Simulation summary

clean aluminum (111) surface, ordered monolayer of the phosphonic acid C2H7O3P (R-PO(OH)2 → RPO3H* + ½ H2, R = ethyl), 4.84 molecules/nm², 1 per cell by BEEF-vdW on rev-vdW-DF2 geometries (remark: not checked against measurements) => work function of the surface without the monolayer 4.32 eV